Crystal	Space group	System	Functional	Result
Cd5SSe3Te	R3m	under 4 GPa pressure	PBEsol	calculated band gap 0.00 eV
Sn2In7	P-31m	(11-20) plane strained biaxially by -0.8%	r2SCAN	lowest optical phonon at the zone centre (negative if imaginary) 30.89 cm⁻¹